Calculated properties

According to GGA-PBEsol, tetragonal gallium(III) sulfide [No. 109] has an elastic tensor component C<sub>44</sub> of 20.77 GPa, a Poisson's ratio ν<sub>H</sub> in the Hill approximation of 0.249, a speed of sound (longitudinal, polycrystalline) of 4.103 km/s, a transverse acoustic velocity v<sub>T</sub> in polycrystalline form of 2.372 km/s and a Debye temperature Θ<sub>D</sub> from the average sound velocity of 270.6 K. At the GGA-PBEsol level, Cd3HgO4 [Pmn21] shows a mean atomic volume of 16.4 A^3/atom. At the r²SCAN level, the point defect Sr<sub>Ba</sub> in tetragonal ordered Ba<sub>0.5</sub>Ca<sub>0.5</sub>Au [No. 123] (substituted fraction x = 1/8) shows a unit-cell parameter a of 3.809 Å, a cell parameter along the c axis of 7.479 Å, an avg. dopant–NN distance (14 neighbors) of 3.571 Å and a change in cell volume per atom of -0.911 %. According to GGA-PBEsol, triclinic TiNb<sub>4</sub>TaC<sub>6</sub> [No. 1] (remark: doubtful: it relaxed to a cell whose proportions differ from the given one's by over 8%) has a N(E) within ~0.4 eV of E<sub>F</sub> of 0.335 states/eV per atom.